{"formula": "SiGe₃C₄", "case": "2D sheet", "xc": "PET-MAD-S 1.6 (machine-learned potential)", "remark": "doubtful: the cell and its end members may not have kept one structure", "E_mix (reference: SiC and GeC sheets of the same type) [meV atom⁻¹]": 3.529}